Formula; Symmetry; System; Functional; Result
Hf2Ti5N7; C2/m; C2/m order with 43% unlike pairs; DFT (r2SCAN); "density of states within about 0.4 eV of the Fermi level 0.375 states/eV per atom; energy relative to the C2/m order with 52% unlike pairs -7.271 meV/atom"
CdCu5O6; Cm; -; DFT (PBE); "density of states within about 0.4 eV of the Fermi level 0.982 states/eV per atom; largest spin moment on one atom 0.003 μB"